1. amorphous SiO2 with 4.1 OH per nm², inhibitor layer of phenol (bound by phenol + OH* → C6H5O* + H2O), 1.45 nm² cell, 0.7 molecules per nm²: r2SCAN+rVV10 (remark: one patch of a glass that a learned potential made; the slab has a lower form; this layer may not form) vacuum-aligned highest occupied level of the slab -6.71 eV, slab CBM vs. vacuum -1.83 eV